DFT results

CdAs2 (I4122), -0.8% biaxial strain in the (100) plane; HSEsol; calculated direct gap Eg,dir: 1.468 eV
Hf3Ni3Ge2Si (P-62m), (10-10) plane strained biaxially by +2.4%; SevenNet-0 (machine-learned potential); ΔE vs. the undeformed cell: 9.629 meV per atom; ⟨σ∥⟩ (tension positive): 4.283 GPa
COTe (R3m), -1% uniaxial strain along [11-20]; vdW-DF-cx (remark: doubtful); reciprocal of the direction-averaged inverse hole effective mass: 1.520 m_0
CoPt6Pd5 (Cmmm), with the lattice vectors of CoPt6Ni5; PBEsol; total magnetic moment per atom: 0.28 μB/atom
LaNiRuGe2 (I-4m2); HSE06; formation energy: -0.75 eV atom⁻¹
Sr2AuAsO6 (C2/m); PBEsol; static dielectric constant ε0: 14.3
InAlO3 (R3c), -1.5% biaxial strain in the (0001) plane, other dimensions held; SCAN; electron effective mass m*: 0.33 m_0
LaAu2SbAs (P4/nmm); AM05 (remark: doubtful: it includes the strain energy of another functional's geometry); formation energy: -0.59 eV atom⁻¹
ordered Cd0.4Zn0.6Te (I-4m2); SCAN+rVV10; calculated band gap: 1.17 eV; vs experiment: Cd0.4Zn0.6Te (alloy, zinc blende, F-43m): optical gap = 1.7 eV (film, direct; thermally evaporated, annealed at 400 C in Ar, UV-VIS-NIR spectroscopy)
Pd2SiGe2 (R3m); PET-OMat-S (machine-learned potential); formation energy: 0.12 eV atom⁻¹
CaPb4Se5 (I4/m); PBEsol; electron effective mass m*: 0.21 m_0
Sc5Sb4S (I4/m); HSE06; volume per atom: 23.7 Å3/atom
LuInSc2Tl4Se8 (C2/m), at 0.5 GPa; TASK; calculated direct gap Eg,dir: 0.269 eV
NiB4 (R-3m); OFR2; formation energy: -0.05 eV atom⁻¹
Fe5CoPd4 (Cmmm); r²SCAN; DOS within ~0.2 eV of EF: 0.644 states/eV per atom; degree of spin polarisation around EF: -63.67 %; largest on-site spin moment: 3.168 μ_B
BaMgZnGa2 (C2); vdW-DF-cx (remark: doubtful: it includes the strain energy of another functional's geometry); total-energy difference E − E(ordered I-4m2): -3.858 meV per atom
GeHfS2Te2 (P-3m1); rev-vdW-DF2; calculated band gap: 0.00 eV
Ca2SnS2Se2 (I4/mmm); r²SCAN; mass per unit volume: 3.828 g/cc; nearest-neighbor distance averaged over all atoms: 2.628 Å; lattice parameter along the a axis: 4.942 Å; lattice constant c: 14.95 Å; mean Sn-site bond distance (CN = 6): 2.520 Å
CoIn2 (Fddd), under uniaxial strain of +0.75% in the [001] direction; r2SCAN+SOC (remark: doubtful: the average over energy may be far from the value at the Fermi level itself, and can even change the other way); DOS within ~0.4 eV of EF: 0.866 states/eV per atom
Mn2Fe2Ni3 (Imm2); r²SCAN; total magnetic moment per atom: 2.13 μB/atom
ordered Zn0.4Cd0.2Hg0.4Se0.4Te0.6 (P1), P1-ordered, unlike-pair fraction 59%; Stillinger-Weber (force field); volume per atom: 29.2 Å3/atom
TiNb3S8 (P-3m1); r2SCAN+D3(BJ); 589 nm reflectivity: 38.31 %; optical constant n at 589 nm: 2.266; k at 589 nm: 2.007; optical constant n at 193 nm: 1.736; k at 193 nm: 2.161
Ti2Mo2AgCu3 (P4mm); PET-OMat-S (machine-learned potential); formation energy: 0.13 eV atom⁻¹
ordered Cd0.5Hg0.25Zn0.25S (Pm), (001) plane strained biaxially by -1.5%; r²SCAN; lattice parameter along the a axis: 6.577 Å; unit cell dimension b: 4.002 Å; lattice constant c: 7.202 Å; mass per unit volume: 5.423 g/cc; nearest-neighbor distance averaged over all atoms: 2.434 Å; shortest bond length from Hg to its first coordination sphere: 2.525 Å